DFT results

## AuAsTe (C2/m), (100) surface
r²SCAN+rVV10 results
workfunction: 4.4 eV

## C3 V2 Zr2 (101) surface (C2/m)
DFT (r2SCAN) results
workfunction: 3.7 eV